Computed values

We ran PBE on orthorhombic CdGeAs2 (space group Amm2, No. 38) and found that its density of electronic states g(E) within roughly 0.4 eV on either side of the Fermi level is 0.288 states/eV per atom.